First-principles data

Crystal; Space group; System; Functional; Remark; Result
cadmium telluride (CdTe); -; Te_i, total magnetic moment 0 μB for q = +2 and 1 μB for q = +1; DD-r2SCAN; "the same atoms are lower as another defect; one vibration describes it poorly; from an extrapolated curve; such values missed their lab check"; Huang-Rhys parameter for charge state +2, from the relaxed geometry of charge state +1 99
SiOₓ (amorphous, x = 1.75, cell formula Si40O70); -; one NH3 molecule, at one cell's bottleneck, in a ring of 10 Si and 9 O atoms, centred 1.86 Å from the nearest atom of the undisturbed glass, closest contact H to O 2.09 Å; r2SCAN+rVV10; "not checked against measurements; the glass is a bond-switching model; a lower path may be missing"; "permeation barrier (highest point on the lowest-barrier path through the glass, relative to the free gas) 0.49 eV; percolation barrier for diffusion through the glass, measured from the deepest site 1.23 eV; zero-point energy correction to the permeation barrier 0.13 eV"
hydroxylated bixbyite Y2O3(111), with 3.1 bridging OH per nm²; -; "surface O atom (bonded to 3 Y, and to In of the adsorbate; 0.2 Å below the adsorbate-free surface's top heavy atom; one of 2 alike) beside the adsorbed product of the step O-H* + InMe3 → O-InMe2* + CH4, coverage 0.52 per nm²"; HSE06 ΔSCF on r2SCAN+rVV10 geometries; "its lab check passed, but had no case like this; the product may have lower forms"; "O 1s BE (vs. E_vac of the adsorbate-free surface, one-point calibration to experiment) 533.09 eV; ΔBE(O 1s) vs. the substrate peak 0.28 eV"
Si_Al defect near the interface between amorphous Al2O3 and the amorphous SiO2 beneath it; -; 1.7 Å from interface 2 in a-Al2O3, coordinated by 4 O; r²SCAN; "one site in one model; a metastable level in HSE06; the glass itself may hold the carrier; includes a wider rearrangement of the stack; not converged with the cell's size; the same calculation in HSE06 missed its lab check"; (+1/0) charge transition level above the a-Al2O3 VBM 4.30 eV
SiF4 adsorbed on the clean β-Si3N4(0001) surface; -; coverage 0.67 per nm², reacted: split into SiF3 (on N and Si) and F (on Si), 1 Si-F bond opened; r2SCAN+rVV10; "not checked against measurements; the surface is metastable, as it has a lower form; other products may be lower"; reaction energy for chemisorption from the gas, with reaction at the surface (negative = exothermic) -4.08 eV
AlCp adsorbed on Al-terminated D023-ZrAl3(110); -; -; RPBE//rev-vdW-DF2; the same calculation in rev-vdW-DF2 missed its lab check; "formation energy (against AlCp(g)) -1.19 eV; formation energy relative to Al(s), CH4(g) and H2(g) 6.04 eV"
germanium (100) surface (2×1) whose dimers each carry one hydrogen atom and one OH group, with all the groups on the same side of the row; -; "surface O atom (bonded to Ge, and to Si of the adsorbate; 0.1 Å above the adsorbate-free surface's top heavy atom) beside the adsorbed product of the step O-H* + SiH(NMe2)3 → O-SiH(NMe2)2* + HNMe2, coverage 0.78 × 10¹⁴ cm⁻²"; HSE06 ΔSCF on r2SCAN+rVV10 geometries; "its lab check passed, but had no case like this; the product may have lower forms"; O 1s BE (vs. E_vac of the adsorbate-free surface, one-point calibration to experiment) 535.43 eV
C-for-Si substitution near the Si4O5N2/Si(001) interface; -; 1.5 Å into the amorphous Si4O5N2 from interface 2, at a site bonded to 1 N + 3 O, Fermi level at the VBM of Si, against graphite and Si; HSE; "one site in one model; not checked against measurements"; defect formation energy E_f for q = 0 6.43 eV
a-SiO2 capped with 2.1 trimethylsiloxy and 2.1 OH groups per nm²; -; Hf atom (bonded to 4 Cl, and to 2 O of the surface) of intact adsorbed HfCl4, coverage 0.69 × 10¹⁴ cm⁻²; r2SCAN+rVV10; "one small patch, and a learned potential made the glass; the surface is metastable, as it has a lower form"; "shortest Hf-Cl bond distance 2.33 Å; longest Hf–Cl bond 2.41 Å; smallest r(Hf–O) to a substrate atom 2.28 Å; longest Hf–O bond length to the surface 2.36 Å; z coordinate relative to the highest non-hydrogen atom of the slab without adsorbate -1.6 Å"
bixbyite In2O3; Ia-3; Ir on In's site, charge +2, spin 1, on the In site with 6 O at a mean 2.18 Å, about Ci symmetry, nucleus: In with 6 O at 2.10 to 2.37 Å, 3.37 Å from the atom with the most spin, mean of 2 alike; DD-PBE0 on HSE06 geometries; the isotropic part lacks core polarization; "isotropic part of the ¹¹⁵In hyperfine interaction 40.0 MHz; anisotropic ¹¹⁵In hyperfine interaction constant b (A∥ = a + 2b) 4.09 MHz"
polar orthorhombic (Pca21) ZrO2 with C on 3.12% of the anion sites and compensating vacancies on 3.12% of the O sites; -; stress-free, Zr32C2O60 cell; GGA-PBEsol; -; "mean static relative permittivity at constant strain 28.2; static dielectric constant for E ∥ a (long axis), clamped cell 23.6; static relative permittivity εr along the b axis at constant strain 29.7; static k value along the polar c axis at fixed strain 31.2"
zinc oxide (ZnO); -; nearest-neighbor Ag_Zn–N_O pair, charge 0, C1 symmetry, atom: the defect's N, with 3 Zn and 1 Ag as neighbours; RPBE at r2SCAN's lattice; -; Einstein wavenumber ν̃_E in the stiffest direction with the remaining atoms held fixed (supercell of 72 sites, one k-point) 566 1/cm
aluminum nitride (AlN); -; nearest-neighbor Zn_Al–v_Al pair, charge 0, spin 1, about Cs symmetry, nucleus: N with 3 Al at 1.88 to 1.90 Å, 3.55 Å from the atom with the most spin, mean of 2 alike; HSE; "the ground state is unsure; may be spin-contaminated"; "isotropic part of the nitrogen-14 hyperfine tensor 12.9 MHz; ¹⁴N dipolar HFCC A_dip (A∥ = A_iso + 2A_dip) 18.9 MHz; CQ(¹⁴N) 5.81 MHz; electric field gradient asymmetry parameter 0.03; atomic spin population (Voronoi partitioning) 0.848 electrons; s-orbital spin population in the atom's PAW sphere 0.020 electrons"
CH3CH2I on Mo(110) in the presence of preadsorbed EtCp (2.3 ligands/nm²); -; 1.75 nm² of surface per periodic cell; rev-vdW-DF2; this method missed its lab check on clean surfaces; adsorption energy E_ads (negative = bound) -0.77 eV
indium phosphide (InP); -; nearest-neighbor C_P–P_In pair, charge -1, C3v symmetry, local vibrational mode: the highest of 6, mainly a stretch of P-C; RPBE at r2SCAN's lattice; -; harmonic wavenumber for a supercell of 64 lattice sites with single-k-point sampling 717 1/cm
clean surface of HfO2 in the amorphous phase; -; "surface O atom (bonded to H and 2 Hf; donating an H bond to O; 0.2 Å above the adsorbate-free surface's top heavy atom) beside reacted EtOH (split into C2H5O (on Hf) and H (on O)), coverage 0.84 × 10¹⁴ cm⁻²"; r2SCAN on r2SCAN+rVV10 geometries; "one small patch, and a learned potential made the glass; other products may be lower"; "Bader atomic charge q(O) in the electronic ground state -1.36 e; Q_Bader of O (final state, incl. core-hole charge) -0.82 e"
Cu(hfac)(cod) adsorbed on Al-terminated θ-CuAl2(001) precovered with 13.7 H per nm²; -; 1.83 nm² cell, cod: 1,5-cyclooctadiene, hfac: hexafluoroacetylacetonate; rev-vdW-DF2; "this method missed its lab check on clean surfaces; the surface itself rearranges; the layer rearranges into a higher form than its reference, and a lower one may exist; an adsorbed state may be short-lived; it may split as it lands; a bond is so stretched that an adsorbate may be little more than its pieces; may include a further rebuilding of the surface; it binds differently on the clean surface"; adsorption energy difference from the bare surface (positive if weaker) 0.03 eV
initially bare Rh(100), after adsorbing 20.9 Cl per nm²; -; reaction 1/2 Cl2(g) → Cl(surface), 1.15 nm² cell; r2SCAN+rVV10; "this method missed its lab check; a rebuilt layer, which a real surface needn't reach; its electronic state is in doubt; r2SCAN+rVV10's magnetism here may be an artefact"; "mean differential reaction energy over the range from zero to this coverage -1.40 eV; mean reaction energy between 13.9 nm⁻² and this coverage -0.83 eV"
bare Ir(111); -; "surface Ir atom (bonded to 9 Ir, and to C of the adsorbate; 0.1 Å above the adsorbate-free surface's top heavy atom) beside the adsorbed product of the step Ru(EtCp)2 → Ru(EtCp)* + EtCp*, coverage 0.98 per nm²"; RPBE ΔSCF on r2SCAN+rVV10 geometries; "its lab check passed, but had no case like this; the product may have lower forms"; "Ir 4f7/2 BE (vs. EF, one-point calibration to experiment) 60.50 eV; ΔBE(Ir 4f7/2) vs. the substrate peak -0.31 eV"
clean (0001) surface of ruthenium; -; band of the rock of CH2 bonded to C and three Ru (2 modes per cell) at the reacting site after the step ZnEt* → Zn* + Et* (earlier: ZnEt2 dissociates at its bond to Et), cell covering 1.0 square nanometres; rev-vdW-DF2; "such values missed their lab check in r2SCAN+rVV10; the product may have lower forms"; harmonic band position averaged over modes with intensities as weights 594 1/cm
amorphous In-Ga-Zn oxide (In:Ga:Zn = 3:1:1); -; nearest metal to an H on metal at an O vacancy holding one H (charge +1); LAK ΔSCF on r2SCAN geometries; "not checked against measurements; a learned potential made the glass; without the cell's charged background, about 0.2 eV higher per unit of positive charge; some sites include a lasting rearrangement of the glass"; "In 3d binding energy minus its mean value in the defect-free film (minimum over 10 In sites) -0.21 eV; In 3d binding energy minus its mean over In atoms in the defect-free film, highest of 10 sites where the atom in question is In 0.54 eV; ΔBE(In 3d) vs. the defect-free film's In mean, avg. of the 6 sites bonded to 4 O + 1 H 0.18 eV; ΔBE(In 3d) vs. the defect-free film's In mean, avg. of the 4 sites bonded to 5 O + 1 H 0.07 eV"
one Si atom on freestanding graphene bearing a divacancy whose 4 pore-rim carbon atoms have been exchanged for N; -; as landed; r2SCAN+rVV10; -; "harmonic frequency of the adsorbate's highest mode (frozen substrate) 482 1/cm; ω_harm of the guest (2nd highest mode, fixed sheet) 421 1/cm; 3rd highest harmonic wavenumber of the guest with the sheet frozen 300 1/cm"
indium antimonide (InSb); -; Ru_i; r2SCAN+rVV10; the guest may have taken a host atom's site; closest ruthenium–antimony distance, charge state +2 2.59 Å
ruthenium silicide (Ru2Si); Pnma, #62; nearest-neighbor C_i–v_Ru pair, vacancy on the 4c Ru site whose nearest neighbor is Si at 2.44 Å, in a hole beside the vacant site; r²SCAN; only metastable, as the same atoms are lower as a pair; "relaxation volume in a 192-site supercell 4.1 Å³; distance from the point-defect atom to the closest silicon atom 1.84 Å; C–vacancy-centre distance 2.13 Å; Bader charge on the C point-defect atom -1.27 e"